Calculated properties

crystal	space group	theory	result
Ti3TaIr2	P4/mmm	r²SCAN	resistivity–mean free path product along the worst axis 38.5 ×10⁻¹⁶ Ω m²
LiRaVF6	C2	r2SCAN+U	Curie point T_c 0.31 K; mean-field estimate of the ordering temperature 0.39 K; Weiss constant θ 0.39 K; width of the magnon spectrum 0.17 meV; magnon stiffness 0.63 meV Å²; exchange stiffness 0.00 pJ/m
Ca2AgZn16	R3m	r²SCAN	partial DOS of Ca 3d states at E_F per eV and Ca atom 0.61; partial DOS of Ag 4d states at E_F per eV and Ag atom 0.037; partial DOS of Zn 3d states at E_F per eV and Zn atom 0.007
La2BiAs3	Imm2	r2SCAN+rVV10	elastic constant C11 124 GPa; elastic constant C12 20.4 GPa; elastic constant C13 55.6 GPa; elastic constant C22 160 GPa; elastic constant C23 18.6 GPa; elastic constant C33 109 GPa